Calculated properties

Calculations on Y-site Ni in cubic yttrium oxide in No. 206 (charge -2, spin 1/2, on the Y site with 6 O at a mean 2.28 Å, about C1 symmetry, nucleus: Y with 6 O at 2.21 to 2.35 Å, 3.21 Å from the atom with the most spin) with r²SCAN on HSE06 geometries (remark: hardly checked against measurements for such a metal; the isotropic part lacks core polarization) yield an isotropic ⁸⁹Y hyperfine coupling a of 2.62 MHz and an axial ⁸⁹Y hyperfine coupling b (A∥ = a + 2b) of 0.47 MHz.